Relaxed structures from a DFT study of Br at the coincidence interface of Cu(111) with N-terminated TiN(111)

They can include metastable forms and reference structures, such as a clean host or a free molecule. Learned potentials proposed many of the starting structures, and made any amorphous part.

A periodic cell (BrCu83N36Ti27), relaxed in r2SCAN with the first 30 atoms held:
147
Lattice="7.5849 4.3791 0 -7.5849 4.3791 0 0 0 22.9093" pbc="T T T"
Ti -0.851 1.461 18.439
Ti -3.37 2.925 18.439
Ti 1.687 2.925 18.439
Ti -5.907 4.39 18.439
Ti -0.851 4.391 18.439
Ti 4.206 4.391 18.439
Ti -3.379 5.839 18.439
Ti 1.677 5.84 18.439
Ti -0.841 7.304 18.439
N -5.062 2.926 19.383
N -0.005 2.925 19.383
N 5.052 2.926 19.383
N -0.005 0.006 19.515
N -2.533 1.466 19.525
N 2.523 1.466 19.525
N -2.533 4.385 19.515
N 2.523 4.385 19.515
N -0.005 5.845 19.525
Cu -1.255 0.756 21.129
Cu -2.557 2.927 21.129
Cu 2.499 2.927 21.129
Cu -6.315 5.093 21.129
Cu -3.784 5.135 21.129
Cu -1.259 5.093 21.129
Cu 1.273 5.135 21.129
Cu 3.798 5.093 21.129
Cu -0.029 7.306 21.129
Cu -5.062 2.926 21.278
Cu -0.005 2.925 21.278
Cu 5.052 2.926 21.278
Cu -1.268 2.195 0.302
Cu 1.279 2.181 0.297
Cu 3.787 2.192 0.299
Cu -7.574 4.382 0.256
Cu -5.042 4.391 0.302
Cu -2.524 4.381 0.256
Cu 0.012 4.394 0.302
Cu 2.536 4.383 0.254
Cu 5.074 4.396 0.301
Cu -1.252 6.562 0.299
Cu 1.255 6.569 0.302
Cu 3.808 6.558 0.299
Cu 0.023 1.458 2.332
Cu -6.301 3.646 2.341
Cu -3.769 3.643 2.34
Cu -1.252 3.656 2.341
Cu 1.288 3.654 2.327
Cu 3.813 3.655 2.328
Cu -5.036 5.838 2.342
Cu -2.511 5.836 2.333
Cu 2.548 5.833 2.333
Cu -1.232 8.033 2.337
Cu -2.501 1.464 2.353
Cu 0.014 5.842 2.355
Cu -1.21 0.74 4.391
Cu -5.021 2.9 4.398
Cu -2.494 2.918 4.407
Cu 0.033 2.926 4.373
Cu 2.565 2.921 4.366
Cu -6.281 5.102 4.375
Cu -3.76 5.101 4.375
Cu -1.246 5.116 4.394
Cu 1.292 5.111 4.378
Cu 3.836 5.111 4.374
Cu -2.487 7.304 4.371
Cu 0.037 7.298 4.406
Cu 1.309 2.18 6.402
Cu -5.008 4.336 6.413
Cu -7.517 4.378 6.447
Cu -2.502 4.376 6.449
Cu 0.007 4.404 6.41
Cu 2.575 4.389 6.392
Cu 5.147 4.404 6.404
Cu -3.741 6.562 6.4
Cu -3.735 2.167 6.467
Cu -1.21 2.203 6.459
Cu 1.3 6.549 6.47
Cu -1.222 6.577 6.456
Cu 1.216 3.712 8.344
Cu 3.961 3.725 8.343
Cu -4.995 5.696 8.388
Cu 0.042 1.441 8.504
Cu -6.277 3.635 8.527
Cu -3.717 3.615 8.523
Cu -1.235 3.666 8.52
Cu -2.457 5.821 8.499
Cu 2.58 5.838 8.521
Cu -1.172 8.03 8.51
Cu -2.448 1.474 8.569
Cu 0.047 5.852 8.578
Br 2.598 2.925 10.138
Cu -5.005 2.918 10.497
Cu 0.02 2.947 10.483
Cu -2.413 7.326 10.479
Cu -1.181 0.73 10.623
Cu -2.419 2.926 10.637
Cu -3.707 5.006 10.623
Cu -1.214 5.15 10.632
Cu 0.068 7.311 10.627
Cu -6.261 5.063 10.67
Cu 1.3 5.174 10.685
Cu 3.887 5.224 10.658
N -2.528 1.475 12.281
N -2.527 4.381 12.27
N 7.578 4.38 12.264
N -0.007 5.849 12.274
N -5.062 2.928 12.408
N 0.008 2.926 12.388
N 5.028 2.926 12.385
N 2.521 4.437 12.373
N -5.066 5.8 12.382
Ti 0.853 1.461 13.344
Ti -1.678 2.927 13.347
Ti 0.853 4.394 13.344
Ti 5.896 4.392 13.327
Ti -1.689 5.84 13.335
Ti 0.834 7.306 13.347
Ti 3.355 2.928 13.356
Ti -4.211 4.384 13.363
Ti 3.373 5.852 13.37
N -0.851 1.461 14.667
N -3.369 2.927 14.683
N 1.677 2.926 14.68
N -5.912 4.381 14.685
N -0.851 4.391 14.667
N 4.209 4.386 14.676
N -3.376 5.846 14.676
N 1.673 5.852 14.686
N -0.851 7.306 14.663
Ti -2.534 1.467 15.902
Ti 2.52 1.464 15.905
Ti -5.061 2.927 15.91
Ti -0.013 2.927 15.896
Ti 5.049 2.927 15.895
Ti -2.534 4.386 15.903
Ti 2.519 4.389 15.905
Ti 7.57 4.386 15.896
Ti -0.014 5.844 15.897
N 0.836 1.465 17.121
N -1.693 2.925 17.124
N 3.363 2.926 17.123
N -4.219 4.387 17.126
N 0.836 4.387 17.122
N 5.894 4.386 17.122
N -1.691 5.846 17.122
N 3.365 5.844 17.126
N 0.834 7.305 17.12

A periodic cell (BrCu83N36Ti27), relaxed in r2SCAN with the first 30 atoms held:
147
Lattice="7.5849 4.3791 0 -7.5849 4.3791 0 0 0 22.9093" pbc="T T T"
Ti -0.851 1.461 18.439
Ti -3.37 2.925 18.439
Ti 1.687 2.925 18.439
Ti -5.907 4.39 18.439
Ti -0.851 4.391 18.439
Ti 4.206 4.391 18.439
Ti -3.379 5.839 18.439
Ti 1.677 5.84 18.439
Ti -0.841 7.304 18.439
N -5.062 2.926 19.383
N -0.005 2.925 19.383
N 5.052 2.926 19.383
N -0.005 0.006 19.515
N -2.533 1.466 19.525
N 2.523 1.466 19.525
N -2.533 4.385 19.515
N 2.523 4.385 19.515
N -0.005 5.845 19.525
Cu -1.255 0.756 21.129
Cu -2.557 2.927 21.129
Cu 2.499 2.927 21.129
Cu -6.315 5.093 21.129
Cu -3.784 5.135 21.129
Cu -1.259 5.093 21.129
Cu 1.273 5.135 21.129
Cu 3.798 5.093 21.129
Cu -0.029 7.306 21.129
Cu -5.062 2.926 21.278
Cu -0.005 2.925 21.278
Cu 5.052 2.926 21.278
Cu -1.284 2.195 0.3
Cu 1.265 2.182 0.3
Cu 3.771 2.197 0.301
Cu -5.058 4.395 0.302
Cu -2.536 4.385 0.258
Cu 0.001 4.397 0.3
Cu 2.525 4.385 0.258
Cu 5.06 4.397 0.302
Cu 7.579 4.381 0.257
Cu -1.266 6.56 0.301
Cu 1.247 6.572 0.303
Cu 3.794 6.565 0.303
Cu -0.007 1.458 2.331
Cu 6.32 3.649 2.341
Cu -3.799 3.66 2.343
Cu -1.276 3.659 2.331
Cu 1.265 3.657 2.33
Cu 3.789 3.66 2.341
Cu -2.541 5.843 2.342
Cu 2.526 5.843 2.342
Cu 1.255 8.03 2.343
Cu -2.533 1.467 2.352
Cu 2.52 1.466 2.351
Cu -0.007 5.842 2.351
Cu -1.264 0.73 4.38
Cu 1.258 0.73 4.382
Cu -5.06 2.926 4.406
Cu -2.536 2.931 4.382
Cu -0.003 2.926 4.368
Cu 2.53 2.932 4.379
Cu 5.054 2.927 4.405
Cu -3.809 5.124 4.398
Cu -1.276 5.116 4.38
Cu 1.267 5.117 4.381
Cu 3.802 5.123 4.398
Cu -0.004 7.29 4.398
Cu -1.278 2.19 6.41
Cu 1.271 2.19 6.408
Cu -2.566 4.405 6.412
Cu -0.004 4.399 6.408
Cu 2.557 4.405 6.412
Cu -0.003 8.726 6.412
Cu -3.787 2.205 6.464
Cu 3.779 2.208 6.463
Cu -5.072 4.39 6.463
Cu 5.068 4.388 6.464
Cu -1.273 6.56 6.463
Cu 1.263 6.564 6.464
Cu -0.005 1.355 8.367
Cu -1.362 3.715 8.367
Cu 1.356 3.708 8.365
Cu -6.319 3.657 8.526
Cu -3.796 3.651 8.525
Cu 3.795 3.664 8.523
Cu -5.044 5.834 8.547
Cu -2.544 5.848 8.522
Cu 2.52 5.848 8.525
Cu 5.034 5.836 8.548
Cu -0.003 5.866 8.548
Cu -1.264 8.024 8.522
Br -0.003 2.927 10.188
Cu -5.06 2.925 10.486
Cu 5.052 2.924 10.487
Cu -3.818 5.102 10.613
Cu 3.789 5.138 10.614
Cu 0.016 7.293 10.614
Cu -2.598 2.927 10.686
Cu 2.624 2.93 10.653
Cu 6.271 5.025 10.654
Cu -6.294 5.057 10.682
Cu -1.323 5.198 10.653
Cu 1.294 5.172 10.684
N -0.004 0.016 12.254
N -2.518 1.475 12.259
N 2.51 1.471 12.26
N -2.521 4.38 12.255
N 2.516 4.378 12.254
N -0.001 5.827 12.26
N -5.06 2.925 12.39
N 5.054 2.924 12.396
N -0.003 2.925 12.577
Ti 3.364 2.926 13.343
Ti -4.212 4.393 13.331
Ti 5.899 4.388 13.345
Ti -1.687 5.841 13.345
Ti 3.373 5.838 13.331
Ti 0.831 7.304 13.331
Ti 0.842 1.458 13.381
Ti -1.694 2.926 13.382
Ti 0.844 4.391 13.381
N -0.853 1.454 14.693
N -3.381 2.925 14.671
N 1.695 2.925 14.694
N -5.9 4.379 14.67
N -0.852 4.396 14.693
N 4.208 4.388 14.657
N -3.377 5.842 14.657
N 1.685 5.85 14.67
N -0.843 7.304 14.657
Ti 2.532 1.462 15.897
Ti -5.061 2.925 15.896
Ti -0.004 2.925 15.921
Ti 5.052 2.925 15.89
Ti -2.54 4.39 15.897
Ti 2.533 4.389 15.896
Ti 7.579 4.376 15.897
Ti 5.046 5.839 15.897
Ti -0.005 5.853 15.896
N 0.841 1.463 17.122
N -1.693 2.925 17.123
N 3.365 2.925 17.12
N -4.218 4.386 17.124
N 0.84 4.388 17.122
N 5.895 4.387 17.121
N -1.688 5.844 17.121
N 3.367 5.844 17.124
N 0.838 7.304 17.123

A periodic cell (BrCu83N36Ti27), relaxed in r2SCAN with the first 30 atoms held:
147
Lattice="7.5849 4.3791 0 -7.5849 4.3791 0 0 0 22.9093" pbc="T T T"
Ti -0.851 1.461 18.439
Ti -3.37 2.925 18.439
Ti 1.687 2.925 18.439
Ti -5.907 4.39 18.439
Ti -0.851 4.391 18.439
Ti 4.206 4.391 18.439
Ti -3.379 5.839 18.439
Ti 1.677 5.84 18.439
Ti -0.841 7.304 18.439
N -5.062 2.926 19.383
N -0.005 2.925 19.383
N 5.052 2.926 19.383
N -0.005 0.006 19.515
N -2.533 1.466 19.525
N 2.523 1.466 19.525
N -2.533 4.385 19.515
N 2.523 4.385 19.515
N -0.005 5.845 19.525
Cu -1.255 0.756 21.129
Cu -2.557 2.927 21.129
Cu 2.499 2.927 21.129
Cu -6.315 5.093 21.129
Cu -3.784 5.135 21.129
Cu -1.259 5.093 21.129
Cu 1.273 5.135 21.129
Cu 3.798 5.093 21.129
Cu -0.029 7.306 21.129
Cu -5.062 2.926 21.278
Cu -0.005 2.925 21.278
Cu 5.052 2.926 21.278
Cu 0 0.006 0.262
Cu -1.278 2.197 0.306
Cu 1.269 2.186 0.305
Cu 3.777 2.196 0.306
Cu -5.054 4.397 0.308
Cu -2.531 4.389 0.262
Cu 0.005 4.398 0.305
Cu 2.527 4.386 0.26
Cu 5.062 4.4 0.305
Cu -1.262 6.563 0.307
Cu 1.249 6.575 0.306
Cu 3.798 6.564 0.306
Cu 0.004 1.465 2.345
Cu -3.786 3.66 2.346
Cu -1.264 3.664 2.345
Cu 1.272 3.661 2.342
Cu 3.794 3.663 2.346
Cu 6.328 3.66 2.346
Cu 2.53 5.844 2.346
Cu -2.52 1.473 2.361
Cu 2.53 1.469 2.361
Cu -6.321 3.656 2.351
Cu -2.532 5.848 2.352
Cu 0.001 5.848 2.361
Cu -1.247 0.745 4.409
Cu -5.043 2.931 4.409
Cu -2.515 2.94 4.409
Cu 0.01 2.934 4.395
Cu 2.543 2.932 4.398
Cu 5.069 2.938 4.41
Cu -6.31 5.103 4.392
Cu -3.787 5.122 4.41
Cu -1.271 5.132 4.393
Cu 1.274 5.127 4.4
Cu 3.825 5.135 4.389
Cu 0.006 7.308 4.409
Cu 1.276 2.145 6.399
Cu -0.035 4.423 6.406
Cu 2.6 4.429 6.381
Cu -3.766 2.213 6.471
Cu -1.26 2.202 6.472
Cu 3.811 2.201 6.47
Cu -7.573 4.382 6.459
Cu -5.039 4.392 6.475
Cu -2.526 4.4 6.461
Cu 5.086 4.404 6.471
Cu -1.252 6.584 6.478
Cu 1.273 6.592 6.471
Cu -0.041 1.381 8.543
Cu -6.313 3.678 8.545
Cu -3.774 3.665 8.543
Cu -1.35 3.681 8.544
Br 1.324 3.656 8.547
Cu 3.894 3.685 8.541
Cu -2.517 5.846 8.547
Cu 2.584 5.921 8.536
Cu -1.244 8.039 8.541
Cu -2.511 1.484 8.596
Cu -4.993 5.779 8.604
Cu -0.021 5.927 8.604
Cu -5.044 2.947 10.506
Cu -0.055 2.904 10.528
Cu -2.497 7.31 10.509
Cu 1.27 0.761 10.67
Cu -2.508 2.932 10.659
Cu -3.782 5.092 10.659
Cu -1.264 5.147 10.663
Cu 3.801 5.15 10.659
Cu 6.313 5.102 10.656
Cu 0.029 7.334 10.651
Cu 2.649 2.9 10.778
Cu 1.275 5.202 10.786
N -2.533 1.468 12.265
N 2.522 1.462 12.284
N -2.533 4.384 12.261
N 2.529 4.381 12.256
N 7.58 4.38 12.26
N -0.013 5.841 12.284
N -5.062 2.925 12.402
N 0.004 2.926 12.407
N 5.049 2.921 12.406
Ti -1.696 2.928 13.349
Ti -4.215 4.389 13.347
Ti 5.897 4.39 13.336
Ti 3.372 5.842 13.35
Ti 0.842 1.458 13.356
Ti 3.368 2.926 13.386
Ti 0.842 4.388 13.367
Ti -1.688 5.839 13.351
Ti 0.832 7.306 13.351
N -0.85 1.462 14.666
N -3.373 2.924 14.666
N 1.681 2.923 14.674
N -5.904 4.385 14.668
N -0.85 4.384 14.669
N 4.209 4.387 14.666
N -3.378 5.841 14.671
N 1.681 5.843 14.668
N -0.846 7.305 14.668
Ti -0.007 0.004 15.892
Ti 2.521 1.464 15.899
Ti -5.064 2.924 15.892
Ti -0.004 2.924 15.894
Ti 5.054 2.925 15.896
Ti -2.535 4.385 15.892
Ti 2.523 4.386 15.898
Ti -0.005 5.842 15.896
Ti 5.052 5.84 15.89
N 0.838 1.463 17.121
N -1.693 2.924 17.119
N 3.364 2.924 17.121
N -4.218 4.385 17.121
N 0.839 4.386 17.121
N 5.895 4.387 17.122
N -1.689 5.842 17.121
N 3.368 5.844 17.121
N 0.836 7.304 17.121

A periodic cell (BrCu83N36Ti27), relaxed in r2SCAN with the first 30 atoms held:
147
Lattice="7.5849 4.3791 0 -7.5849 4.3791 0 0 0 22.9093" pbc="T T T"
Ti -0.851 1.461 18.439
Ti -3.37 2.925 18.439
Ti 1.687 2.925 18.439
Ti -5.907 4.39 18.439
Ti -0.851 4.391 18.439
Ti 4.206 4.391 18.439
Ti -3.379 5.839 18.439
Ti 1.677 5.84 18.439
Ti -0.841 7.304 18.439
N -5.062 2.926 19.383
N -0.005 2.925 19.383
N 5.052 2.926 19.383
N -0.005 0.006 19.515
N -2.533 1.466 19.525
N 2.523 1.466 19.525
N -2.533 4.385 19.515
N 2.523 4.385 19.515
N -0.005 5.845 19.525
Cu -1.255 0.756 21.129
Cu -2.557 2.927 21.129
Cu 2.499 2.927 21.129
Cu -6.315 5.093 21.129
Cu -3.784 5.135 21.129
Cu -1.259 5.093 21.129
Cu 1.273 5.135 21.129
Cu 3.798 5.093 21.129
Cu -0.029 7.306 21.129
Cu -5.062 2.926 21.278
Cu -0.005 2.925 21.278
Cu 5.052 2.926 21.278
Cu -0.005 0.004 0.259
Cu -1.285 2.196 0.306
Cu 1.264 2.183 0.302
Cu 3.774 2.194 0.302
Cu -5.055 4.395 0.302
Cu -2.535 4.383 0.26
Cu -0.002 4.394 0.306
Cu 2.522 4.383 0.26
Cu 5.06 4.396 0.305
Cu -1.263 6.564 0.306
Cu 1.247 6.571 0.306
Cu 3.791 6.56 0.306
Cu -0.007 1.462 2.341
Cu -6.327 3.656 2.341
Cu -3.795 3.654 2.342
Cu -1.279 3.66 2.348
Cu 1.261 3.654 2.343
Cu 3.787 3.656 2.341
Cu 6.326 3.659 2.348
Cu -2.534 5.841 2.342
Cu 2.522 5.831 2.349
Cu -2.534 1.465 2.361
Cu 2.523 1.465 2.352
Cu -0.005 5.843 2.361
Cu -1.262 0.745 4.409
Cu 1.26 0.735 4.389
Cu -2.536 2.926 4.408
Cu -0.02 2.938 4.384
Cu 2.528 2.932 4.389
Cu 5.078 2.938 4.385
Cu -3.788 5.113 4.389
Cu -1.267 5.121 4.407
Cu 1.261 5.11 4.408
Cu 3.797 5.11 4.408
Cu 0.008 7.305 4.408
Cu 2.529 7.283 4.384
Cu 1.207 2.227 6.382
Cu 3.849 2.229 6.38
Cu -5.058 4.321 6.382
Cu -1.281 2.2 6.474
Cu -2.52 4.381 6.458
Cu -0.007 4.397 6.47
Cu 2.529 4.395 6.459
Cu 5.067 4.398 6.472
Cu 7.575 4.381 6.459
Cu -1.249 6.575 6.47
Cu 1.258 6.562 6.472
Cu 3.798 6.56 6.472
Cu -0.092 1.451 8.549
Br 2.541 1.47 8.485
Cu -3.736 3.58 8.548
Cu -1.264 3.663 8.547
Cu 1.232 3.732 8.545
Cu 3.829 3.745 8.548
Cu -2.443 5.834 8.546
Cu 2.521 5.841 8.548
Cu -1.258 8.031 8.548
Cu 1.212 7.97 8.545
Cu -2.528 1.467 8.597
Cu 0 5.845 8.594
Cu -0.014 2.929 10.511
Cu 5.064 2.933 10.512
Cu 2.526 7.293 10.511
Cu -2.513 2.92 10.661
Cu -1.273 5.142 10.66
Cu 1.241 5.095 10.658
Cu 3.786 5.135 10.661
Cu 6.304 5.102 10.66
Cu 0.025 7.295 10.656
Cu 1.209 0.728 10.751
Cu 2.544 2.974 10.752
Cu -3.764 5.073 10.755
N 2.523 1.464 12.244
N -2.533 1.464 12.266
N -2.52 4.377 12.282
N 2.525 4.397 12.283
N 7.569 4.377 12.284
N -0.003 5.843 12.264
N -5.059 2.929 12.404
N 0 2.922 12.403
N 5.048 2.921 12.404
Ti -1.693 2.924 13.347
Ti 5.897 4.389 13.347
Ti 3.369 5.842 13.347
Ti 0.84 1.464 13.37
Ti 3.365 2.926 13.37
Ti -4.216 4.387 13.372
Ti 0.841 4.391 13.353
Ti -1.685 5.84 13.353
Ti 0.832 7.303 13.351
N -0.847 1.462 14.67
N -3.373 2.926 14.67
N 1.683 2.925 14.669
N -5.904 4.385 14.669
N -0.848 4.385 14.67
N 4.207 4.385 14.669
N -3.376 5.842 14.669
N 1.68 5.843 14.67
N -0.846 7.303 14.67
Ti -0.001 0.003 15.895
Ti -2.533 1.465 15.89
Ti 2.524 1.465 15.896
Ti -5.062 2.926 15.895
Ti -0.003 2.924 15.895
Ti 5.052 2.923 15.895
Ti -2.532 4.388 15.896
Ti 2.52 4.383 15.896
Ti -0.004 5.844 15.894
N 0.839 1.464 17.121
N -1.692 2.924 17.12
N 3.365 2.925 17.121
N -4.217 4.385 17.121
N 0.838 4.387 17.122
N 5.896 4.387 17.12
N -1.688 5.844 17.122
N 3.368 5.843 17.121
N 0.837 7.303 17.122

A slab (BrCu84N36Ti27), relaxed in r2SCAN with the first 30 atoms held:
148
Lattice="7.5849 4.3791 0 -7.5849 4.3791 0 0 0 34.14" pbc="T T F"
Ti -0.851 1.46 12.562
Ti -3.37 2.925 12.562
Ti 1.687 2.925 12.562
Ti -5.908 4.39 12.562
Ti -0.851 4.39 12.562
Ti 4.206 4.39 12.562
Ti -3.38 5.839 12.562
Ti 1.677 5.839 12.562
Ti -0.842 7.304 12.562
N -5.062 2.925 13.506
N -0.005 2.925 13.506
N 5.052 2.925 13.506
N -0.005 0.006 13.638
N -2.534 1.465 13.649
N 2.523 1.465 13.649
N -2.534 4.385 13.638
N 2.523 4.385 13.638
N -0.005 5.844 13.649
Cu -1.256 0.756 15.253
Cu -2.558 2.927 15.253
Cu 2.499 2.927 15.253
Cu -6.316 5.093 15.253
Cu -3.784 5.134 15.253
Cu -1.259 5.093 15.253
Cu 1.273 5.135 15.253
Cu 3.798 5.093 15.253
Cu -0.029 7.306 15.253
Cu -5.062 2.925 15.401
Cu -0.005 2.925 15.401
Cu 5.052 2.925 15.401
N -0.005 0.006 6.502
N -2.533 1.466 6.502
N 2.523 1.466 6.501
N -5.062 2.925 6.502
N -0.006 2.925 6.501
N 5.051 2.925 6.502
N -2.534 4.385 6.502
N 2.523 4.385 6.502
N -0.005 5.845 6.502
Ti 0.837 1.466 7.309
Ti -1.691 2.926 7.31
Ti 3.365 2.925 7.31
Ti -4.219 4.385 7.309
Ti 0.837 4.385 7.309
Ti 5.894 4.385 7.309
Ti -1.691 5.845 7.309
Ti 3.366 5.845 7.309
Ti 0.837 7.305 7.309
N -0.849 1.465 8.845
N -3.375 2.925 8.845
N 1.681 2.925 8.846
N -5.905 4.386 8.846
N -0.848 4.386 8.846
N 4.209 4.386 8.846
N -3.377 5.844 8.846
N 1.68 5.844 8.846
N -0.848 7.304 8.846
Ti -0.005 0.005 9.991
Ti -2.533 1.465 9.992
Ti 2.523 1.464 9.992
Ti -5.061 2.924 9.993
Ti -0.005 2.924 9.992
Ti 5.052 2.924 9.993
Ti -2.533 4.384 9.991
Ti 2.524 4.384 9.992
Ti -0.005 5.843 9.991
N 0.838 1.465 11.236
N -1.69 2.924 11.236
N 3.366 2.924 11.236
N -4.219 4.384 11.236
N 0.838 4.384 11.236
N 5.894 4.384 11.236
N -1.69 5.844 11.236
N 3.366 5.844 11.236
N 0.838 7.304 11.236
Cu -0.006 0.004 17.311
Cu -2.534 4.383 17.307
Cu 2.523 4.383 17.307
Cu -1.283 2.194 17.353
Cu 1.265 2.182 17.354
Cu 3.775 2.194 17.354
Cu -5.055 4.395 17.354
Cu 0.002 4.394 17.354
Cu 5.058 4.395 17.354
Cu -1.263 6.561 17.354
Cu 1.246 6.573 17.354
Cu 3.792 6.562 17.354
Cu -2.536 1.463 19.424
Cu -0.007 1.459 19.409
Cu 2.523 1.463 19.424
Cu -6.329 3.654 19.409
Cu -3.794 3.654 19.408
Cu -1.274 3.655 19.409
Cu 1.263 3.653 19.408
Cu 3.783 3.656 19.408
Cu 6.318 3.653 19.409
Cu -2.536 5.836 19.408
Cu -0.006 5.84 19.425
Cu 2.52 5.836 19.408
Cu -1.268 0.732 21.478
Cu 1.258 0.732 21.478
Cu -5.058 2.92 21.474
Cu -2.534 2.924 21.482
Cu -0.004 2.926 21.474
Cu 2.524 2.923 21.482
Cu 5.048 2.92 21.474
Cu -3.796 5.111 21.482
Cu -1.271 5.111 21.482
Cu 1.26 5.11 21.482
Cu 3.786 5.11 21.482
Cu -0.005 7.302 21.477
Cu -1.265 2.189 23.541
Cu 1.254 2.189 23.541
Cu -5.066 4.378 23.541
Cu -2.534 4.38 23.546
Cu 2.523 4.38 23.546
Cu 5.056 4.379 23.541
Cu 7.579 4.381 23.544
Cu -1.269 6.575 23.541
Cu 1.259 6.575 23.541
Cu 3.779 2.186 23.554
Cu -0.006 4.391 23.554
Cu 3.795 6.565 23.553
Cu -2.512 1.451 25.626
Cu -0.003 1.452 25.621
Cu 2.506 1.451 25.624
Cu -1.268 3.647 25.593
Cu 1.261 3.647 25.592
Cu -6.332 3.657 25.62
Cu -3.8 3.654 25.592
Cu 3.793 3.654 25.591
Cu 6.326 3.657 25.621
Cu -2.527 5.843 25.591
Cu 2.521 5.843 25.592
Cu -0.003 5.864 25.626
Cu -2.538 2.935 27.635
Cu 2.528 2.935 27.633
Cu 5.022 2.903 27.619
Cu -0.005 2.954 27.622
Cu -3.783 5.107 27.633
Cu -1.279 5.099 27.635
Cu 1.268 5.1 27.636
Cu 3.772 5.107 27.635
Cu 2.552 7.282 27.621
Cu 1.303 0.756 27.695
Cu 6.271 5.135 27.697
Cu -0.005 7.25 27.697
Br -0.006 0.005 29.691

A slab (BrCu84N36Ti27), relaxed in r2SCAN with the first 30 atoms held:
148
Lattice="7.5849 4.3791 0 -7.5849 4.3791 0 0 0 34.14" pbc="T T F"
Ti -0.851 1.46 12.562
Ti -3.37 2.925 12.562
Ti 1.687 2.925 12.562
Ti -5.908 4.39 12.562
Ti -0.851 4.39 12.562
Ti 4.206 4.39 12.562
Ti -3.38 5.839 12.562
Ti 1.677 5.839 12.562
Ti -0.842 7.304 12.562
N -5.062 2.925 13.506
N -0.005 2.925 13.506
N 5.052 2.925 13.506
N -0.005 0.006 13.638
N -2.534 1.465 13.649
N 2.523 1.465 13.649
N -2.534 4.385 13.638
N 2.523 4.385 13.638
N -0.005 5.844 13.649
Cu -1.256 0.756 15.253
Cu -2.558 2.927 15.253
Cu 2.499 2.927 15.253
Cu -6.316 5.093 15.253
Cu -3.784 5.134 15.253
Cu -1.259 5.093 15.253
Cu 1.273 5.135 15.253
Cu 3.798 5.093 15.253
Cu -0.029 7.306 15.253
Cu -5.062 2.925 15.401
Cu -0.005 2.925 15.401
Cu 5.052 2.925 15.401
N -0.005 0.006 6.5
N -2.534 1.466 6.5
N 2.523 1.466 6.5
N -5.062 2.925 6.5
N -0.005 2.925 6.5
N 5.051 2.925 6.5
N -2.534 4.385 6.5
N 2.523 4.385 6.5
N -0.005 5.845 6.5
Ti 0.837 1.466 7.308
Ti -1.691 2.925 7.307
Ti 3.366 2.925 7.307
Ti -4.219 4.385 7.308
Ti 0.838 4.385 7.308
Ti 5.894 4.385 7.308
Ti -1.691 5.845 7.308
Ti 3.366 5.845 7.308
Ti 0.838 7.305 7.307
N -0.848 1.465 8.845
N -3.376 2.925 8.845
N 1.681 2.925 8.845
N -5.905 4.386 8.845
N -0.848 4.386 8.845
N 4.208 4.386 8.845
N -3.377 5.844 8.845
N 1.68 5.844 8.845
N -0.847 7.304 8.845
Ti -0.005 0.005 9.991
Ti -2.533 1.465 9.991
Ti 2.524 1.465 9.991
Ti -5.061 2.924 9.992
Ti -0.005 2.924 9.992
Ti 5.052 2.924 9.992
Ti -2.533 4.384 9.991
Ti 2.524 4.384 9.991
Ti -0.005 5.844 9.991
N 0.838 1.465 11.236
N -1.69 2.925 11.236
N 3.366 2.924 11.236
N -4.219 4.384 11.236
N 0.837 4.384 11.236
N 5.894 4.384 11.236
N -1.69 5.844 11.236
N 3.366 5.844 11.236
N 0.838 7.304 11.236
Cu -0.005 0.005 17.306
Cu -2.534 4.386 17.306
Cu 2.523 4.385 17.308
Cu -1.283 2.196 17.352
Cu 1.265 2.184 17.354
Cu 3.775 2.195 17.352
Cu -5.056 4.395 17.352
Cu 0.002 4.396 17.354
Cu 5.058 4.397 17.352
Cu -1.265 6.563 17.352
Cu 1.246 6.576 17.352
Cu 3.794 6.563 17.352
Cu -2.534 1.467 19.421
Cu -0.007 1.461 19.406
Cu 2.524 1.466 19.421
Cu -6.329 3.659 19.407
Cu -3.793 3.658 19.403
Cu -1.274 3.659 19.406
Cu 1.264 3.658 19.407
Cu 3.785 3.659 19.406
Cu 6.321 3.657 19.403
Cu -2.535 5.841 19.408
Cu -0.006 5.847 19.421
Cu 2.522 5.842 19.407
Cu -1.269 0.737 21.478
Cu 1.259 0.739 21.476
Cu -5.059 2.931 21.469
Cu -2.534 2.928 21.478
Cu -0.004 2.928 21.468
Cu 2.526 2.929 21.477
Cu 5.056 2.928 21.469
Cu -3.793 5.116 21.478
Cu -1.268 5.117 21.477
Cu 1.262 5.118 21.477
Cu 3.788 5.117 21.477
Cu -0.004 7.312 21.478
Cu -0.004 0.017 23.541
Cu -3.803 2.196 23.54
Cu -1.268 2.199 23.537
Cu 1.26 2.204 23.541
Cu 3.791 2.199 23.537
Cu -5.061 4.396 23.54
Cu -2.526 4.385 23.541
Cu 0 4.387 23.541
Cu 2.521 4.387 23.543
Cu 5.047 4.385 23.54
Cu -1.262 6.575 23.54
Cu 1.261 6.58 23.538
Cu -2.534 1.47 25.582
Cu 0 1.487 25.612
Cu 2.526 1.487 25.612
Cu -6.323 3.667 25.585
Cu -3.794 3.661 25.579
Cu -1.252 3.656 25.612
Cu 1.263 3.662 25.628
Cu 3.777 3.655 25.612
Cu 6.319 3.662 25.579
Cu -2.526 5.848 25.584
Cu 0.011 5.843 25.613
Cu 2.514 5.843 25.612
Cu -5.055 2.946 27.625
Cu -2.546 2.93 27.623
Cu 5.068 2.929 27.625
Cu -6.323 5.094 27.621
Cu -3.786 5.11 27.626
Cu -1.292 5.136 27.621
Cu 3.814 5.136 27.618
Cu 6.309 5.11 27.623
Cu -0.008 7.325 27.626
Cu -0.038 2.912 27.688
Cu 2.562 2.91 27.69
Cu 1.26 5.163 27.691
Br 1.262 3.66 29.696
